DFT results

Within r2SCAN, a slab model of the (10-10) surface of Hf6CuTe2 (≈13-Å-thick layer with the outermost Hf substituted by Ti, indices in the ordered crystal's lattice basis) (remark: doubtful: the cells may be in different spin or electronic states, so their differences needn't come from the stated change) is found to have a mean density of states in a window of roughly ±0.2 eV centred on E_F of 0.612 states/eV per atom.
A slab model of the (0001) surface of lanthanum metal (approx. thickness 15 Å, Ca instead of the outermost La) was studied in LDA, where its mean density of states in a window of roughly ±0.2 eV centred on E_F equals 2.302 states/eV per atom.